Computed values

1. Th3HgN [Pm-3m]: r2SCAN net moment 0.0 μB/atom